First-principles data

LiNa3Se2 (P-4m2, no. 115); SevenNet-l3i5+D3(BJ) (machine-learned potential); lowest zone-centre optic mode frequency (negative when imaginary) 83.22 1/cm
IrNaRb2O6 (Fm-3m, no. 225); GW (G0W0 from r²SCAN); calculated Eg 1.71 eV
ZnHg2SeTe2 (Imm2, no. 44), [100] axis strained uniaxially by -3.6%; SOGGA11; V/N 33.2 Å³ per atom
SnAlMn (I4mm, no. 107); DFT-PBEsol (remark: without LO-TO splitting); top zone-centre optical mode 368 1/cm
GeSeSO8 (Cm, no. 8); rVV10; enthalpy of formation -0.97 eV/atom
GaZn2Au (P4/mmm, no. 123); PET-MAD-S 1.6 (machine-learned potential) (remark: without LO-TO splitting); top zone-centre optical mode 224 1/cm
AuSr2As (Fm-3m, no. 225); PET-OMAD-S (machine-learned potential); bulk modulus K 45 GPa
AgPbSeF (P4/nmm), -1.5% biaxial strain in the (001) plane, other dimensions held; r²SCAN+rVV10+SOC; calculated Eg 1.41 eV